pristine Mo(110), reaction C7H5O* + H2 → benzaldehyde + H* at a full inhibitor layer of benzaldehyde (bound by benzaldehyde → C7H5O* + ½ H2; 2.0 per nm²), 10 Pa gas pressure, 1.54 nm² cell | transition-state theory on r2SCAN+rVV10 (remark: this method missed its lab check on layers' densities and losses; a barrierless path may exist; the saddle covers only part of the step; the saddle may be that of another motion; the top comes before the co-reactant splits) | log10(net TOF / s⁻¹) at 150 °C, without competing reactions -30.3 | log10(net TOF / s⁻¹) at 250 °C, without competing reactions -20.8 | log10(net TOF / s⁻¹) at 350 °C, without competing reactions -15.6 | log10(net TOF / s⁻¹) at 450 °C, without competing reactions -12.3